DFT results

According to r2SCAN+rVV10, Au<sub>3</sub>Sn<sub>2</sub>Sb<sub>2</sub> [C2/m, monoclinic] has an Au 5d orbital occupancy per atom of 9.6, a centroid of the occupied Au 5d PDOS (E<sub>F</sub> = 0) of -5.27 eV, a Sn 5s orbital occupancy per atom of 1.7, a centroid of the occupied Sn 5s PDOS (E<sub>F</sub> = 0) of -7.07 eV, a Sn 5p orbital occupancy per atom of 2.5 and a centroid of the occupied Sn 5p PDOS (E<sub>F</sub> = 0) of -3.55 eV.
According to r2SCAN meta-GGA, Fe7GaN2 [Fm-3m] has an E<sub>f</sub> of -0.1 eV atom⁻¹.
According to r2SCAN+rVV10, C<sub>15</sub>H<sub>8</sub>F<sub>5</sub>NO<sub>3</sub> [P2<sub>1</sub>, monoclinic] has a mean atoms-in-molecules (AIM) charge on C of 0.43 e, a mean atoms-in-molecules (AIM) charge on H of 0.09 e, a mean atoms-in-molecules (AIM) charge on O of -1.06 e, a mean atoms-in-molecules (AIM) charge on N of -0.64 e and a mean atoms-in-molecules (AIM) charge on F of -0.67 e.
At the r2SCAN meta-GGA level, ScHf<sub>3</sub>C<sub>4</sub> [P2/c, monoclinic] shows a ħω_p of 4.90 eV, a square root of the mean-square Fermi velocity of 6.46 ×10⁵ m/s, an electrical resistivity times electron MFP of 13.7 ×10⁻¹⁶ Ω m², a smallest intraband plasma frequency of 4.84 eV, a max. plasma freq. of 5.00 eV and a ρ<sub>0λ</sub> along the best axis of 13.4 ×10⁻¹⁶ Ω m².
At the r2SCAN meta-GGA level, LaRhIrSnP [P4/nmm, tetragonal] shows a P 3p orbital occupancy per atom of 3.4 and a centroid of the occupied P 3p PDOS (E<sub>F</sub> = 0) of -5.30 eV.
According to r2SCAN+rVV10, Ag6Br5Cl [P3m1] has a V/N of 27 Å³ per atom.
At the r2SCAN meta-GGA level, Ca3Mn2Cu2P4 [P-3m1] shows a nearest-neighbour bond length d(Cu–P) of 2.32 angstrom, a nearest-neighbour bond length d(Mn–P) of 2.44 angstrom and a nearest-neighbour bond length d(Ca–P) of 2.95 angstrom.
According to r2SCAN+rVV10, TiCuBi [Pmma, orthorhombic] has a Bi 6p orbital occupancy per atom of 3.5 and a centroid of the occupied Bi 6p PDOS (E<sub>F</sub> = 0) of -2.73 eV.
At the r2SCAN+rVV10 level, Rb<sub>2</sub>CuMnS<sub>4</sub> [Fddd, orthorhombic] shows an absolute value of eQV_zz/h at the copper nucleus of 3.36 MHz, a highest Cu NQR frequency of 1.70 MHz, an EFG tensor eigenvalue V<sub>zz</sub> for Mn of -0.72 ×10²¹ V/m², a Mn-site field-gradient asymmetry parameter of 0.06, an absolute value of eQV_zz/h at the manganese nucleus of 5.72 MHz and a highest Mn NQR frequency of 1.72 MHz.
According to r2SCAN meta-GGA, HfSnO<sub>4</sub> [I4<sub>1</sub>/a, tetragonal] (remark: elastically unstable) has a ρ<sub>calc</sub> of 8.83 g/cm3.
At the r2SCAN meta-GGA level, LaInGa [Imma] shows a mean atoms-in-molecules (AIM) charge on La of 1.45 e, a mean atoms-in-molecules (AIM) charge on In of -0.77 e and a mean atoms-in-molecules (AIM) charge on Ga of -0.68 e.
At the r2SCAN+U+rVV10 level, RbSrMnI<sub>5</sub> [C2/c, monoclinic] shows an EFG tensor eigenvalue V<sub>zz</sub> for Rb of 3.53 ×10²¹ V/m², a Rb-site field-gradient asymmetry parameter of 0.27, an absolute value of eQV_zz/h at the rubidium nucleus of 11.4 MHz, a highest Rb NQR frequency of 5.77 MHz, an EFG tensor eigenvalue V<sub>zz</sub> for Sr of -4.84 ×10²¹ V/m² and a Sr-site field-gradient asymmetry parameter of 0.18.
According to r2SCAN meta-GGA, Sr<sub>6</sub>Rh<sub>2</sub>Au [P-31m, trigonal] has a DOS at E<sub>F</sub> of 0.60 per eV per atom.
At the r2SCAN meta-GGA level, Rb<sub>4</sub>B<sub>9</sub>Se<sub>9</sub> [P-1, triclinic] shows a conduction-band effective mass of 1.30 m₀.
At the r2SCAN meta-GGA level, Nb2CoB2 [P4/mbm] shows a single-crystal elastic constant C11 of 404 GPa, a single-crystal elastic constant C12 of 169 GPa, a single-crystal elastic constant C13 of 179 GPa, a single-crystal elastic constant C33 of 438 GPa, a single-crystal elastic constant C44 of 235 GPa and a single-crystal elastic constant C66 of 200 GPa.
According to r2SCAN meta-GGA, BaEu<sub>6</sub>H<sub>2</sub>Si<sub>3</sub>B<sub>6</sub>O<sub>26</sub> [P6mm, hexagonal] has a Ba 5p orbital occupancy per atom of 5.9, an occupied Ba 5p band center relative to the valence band maximum of -10.65 eV, a Eu 5d orbital occupancy per atom of 1.1, an occupied Eu 5d band center relative to the valence band maximum of -3.01 eV, a Eu 4f orbital occupancy per atom of 6.2 and an occupied Eu 4f band center relative to the valence band maximum of -0.86 eV.